{"formula": "surface reaction ScBr3(ads) → ScBr2(ads) + Br(ads) on Al/Sc-terminated Al3Sc(111) with 10.3 Sc adatoms per nm²", "case": "supercell area of 1.16 nm²", "xc": "rev-vdW-DF2", "Sc-Br distance in the transition state (breaking bond) [Å]": 3.24, "magnitude of the transition state's imaginary frequency (rigid slab) [cm-1]": 54, "net Bader charge on the adsorbate in the transition state [e]": -1.53, "zero-point correction to the forward barrier [eV]": -0.01}